Simulation summary

SrPtZnGa (space group R3m, #160) by DFT-r2SCAN → nearest neighbours (Pt–Ga) 2.53 Å, nearest neighbours (Pt–Zn) 2.65 Å, nearest neighbours (Sr–Pt) 3.12 Å